DFT results

crystal; symmetry; functional; result
AlCuTa; Amm2; r2SCAN; "DOS at the Fermi level (SOC included) 0.40 per eV per atom; cohesive energy including spin-orbit coupling 5.30 eV per atom"
Pt4Zr3; R-3; r2SCAN; "DOS at the Fermi level (SOC included) 0.53 per eV per atom; cohesive energy including spin-orbit coupling 6.47 eV per atom"
Ga4Au3Ba2Ge; P-4m2; r2SCAN; DOS at the Fermi level (SOC included) 0.50 per eV per atom
Sn2AuCuSc2; Pm; r2SCAN; DOS at the Fermi level (SOC included) 0.10 per eV per atom
In4IrLa; Pmma; r2SCAN; DOS at the Fermi level (SOC included) 0.29 per eV per atom
Au4Pd3Cr; Immm; r2SCAN; DOS at the Fermi level (SOC included) 0.44 per eV per atom
body-centered cubic radium; -; r2SCAN; DOS at the Fermi level (SOC included) 1.01 per eV per atom
VNiRhIr; Pmmm; r2SCAN; "DOS at the Fermi level (SOC included) 0.64 per eV per atom; cohesive energy including spin-orbit coupling 5.59 eV per atom"
La2PdTe; Cmcm; r²SCAN+rVV10; DOS at the Fermi level (SOC included) 0.67 per eV per atom
Y3Te2S; C2/m; r²SCAN+rVV10; DOS at the Fermi level (SOC included) 0.36 per eV per atom
L10 PtNi; -; r2SCAN; "DOS at the Fermi level (SOC included) 1.00 per eV per atom; cohesive energy including spin-orbit coupling 4.98 eV per atom"
AuZrSc; Pnma; r2SCAN; DOS at the Fermi level (SOC included) 0.39 per eV per atom
PtPd3; P-6m2; r2SCAN; DOS at the Fermi level (SOC included) 1.54 per eV per atom
Zn3IrCa2; R-3m; r2SCAN; "DOS at the Fermi level (SOC included) 0.58 per eV per atom; cohesive energy including spin-orbit coupling 2.90 eV per atom"
IrLa2Cl; R-3m; r²SCAN+rVV10; "DOS at the Fermi level (SOC included) 0.32 per eV per atom; cohesive energy including spin-orbit coupling 5.61 eV per atom"
NiTl3Cl6; P21/c; r²SCAN+U+rVV10; DOS at the Fermi level (SOC included) 0.13 per eV per atom
Np2O4F; R-3m; r2SCAN; DOS at the Fermi level (SOC included) 0.84 per eV per atom
BiAgGeTe3; Imm2; r²SCAN+rVV10; DOS at the Fermi level (SOC included) 0.06 per eV per atom
Y4As3Te; Pmmm; r²SCAN+rVV10; DOS at the Fermi level (SOC included) 0.23 per eV per atom
InPdTh; P-62m; r2SCAN; DOS at the Fermi level (SOC included) 0.48 per eV per atom
HfZr3Co8; R3m; r2SCAN; "DOS at the Fermi level (SOC included) 0.57 per eV per atom; cohesive energy including spin-orbit coupling 5.22 eV per atom"
Ir4Ni3W2; C2/m; r2SCAN; "DOS at the Fermi level (SOC included) 0.91 per eV per atom; cohesive energy including spin-orbit coupling 6.25 eV per atom"
Ir2Ni3; R-3m; r2SCAN; "DOS at the Fermi level (SOC included) 1.09 per eV per atom; cohesive energy including spin-orbit coupling 5.26 eV per atom"
Rh2SbAs; P21/m; r2SCAN; DOS at the Fermi level (SOC included) 0.46 per eV per atom
Th2HgN2; I4/mmm; r2SCAN; DOS at the Fermi level (SOC included) 0.30 per eV per atom
Rh4Hf3Sc; Pmmm; r2SCAN; "DOS at the Fermi level (SOC included) 0.71 per eV per atom; cohesive energy including spin-orbit coupling 6.33 eV per atom"
AgAu2Zn4; P21/m; r2SCAN; DOS at the Fermi level (SOC included) 0.22 per eV per atom
La4AuAl; P21/m; r2SCAN; DOS at the Fermi level (SOC included) 1.03 per eV per atom
Co6Hf3Si2; Im-3m; r2SCAN; "DOS at the Fermi level (SOC included) 0.70 per eV per atom; cohesive energy including spin-orbit coupling 5.52 eV per atom"
InZnHf4N2; P-6m2; r2SCAN; DOS at the Fermi level (SOC included) 0.32 per eV per atom
AmCu2Ac3O8; P4mm; r2SCAN; DOS at the Fermi level (SOC included) 0.26 per eV per atom
La4YAu5; P4/mmm; r2SCAN; DOS at the Fermi level (SOC included) 0.69 per eV per atom